DFT results

Task: estimate the r2SCAN meta-GGA result for α-PbF2 in Pnma, orthorhombic.
Answer: high-frequency dielectric constant ε_∞ 3.43, ionic permittivity 36.5, refractive index n 1.85, birefringence 0.034, reflectance in the transparent region below the gap 0.089 and optical polarizability 5.12 Å³ per formula unit
As measured, it has a refractive index of 1.83 (orthorhombic, powder, average index). As measured, PbF2 (fluorite, Fm-3m) has an electronic permittivity of 2.9 (approximate value).

Q: What does HSE06 hybrid DFT give for AsP3 in Cm, monoclinic?
A: The high-frequency dielectric constant ε_∞ is 11.3, the refractive index n is 3.36, the birefringence is 0.830, the reflectance in the transparent region below the gap is 0.293 and the optical polarizability is 15.3 Å³ per formula unit.

Task: estimate the r2SCAN meta-GGA result for ZrPdSn in F-43m.
Answer: high-frequency dielectric constant ε_∞ 18.3, ionic permittivity 4.04, refractive index n 4.28, birefringence 0.000, reflectance in the transparent region below the gap 0.386 and optical polarizability 13.1 Å³ per formula unit

Q: What does r2SCAN meta-GGA give for CdSO4 in Cmcm, orthorhombic?
A: The high-frequency dielectric constant ε_∞ is 2.80, the ionic permittivity is 7.03, the refractive index n is 1.67, the birefringence is 0.011, the reflectance in the transparent region below the gap is 0.063 and the optical polarizability is 7.06 Å³ per formula unit.